Computed values

- ruthenium aluminide (RuAl) [Pm-3m, cubic], under isotropic tensile stress: r2SCAN (remark: run without spin, though a magnetic state lies lower at the highest stress) length of the most stretched Ru–Al bond at 10% mean linear strain 2.840 Å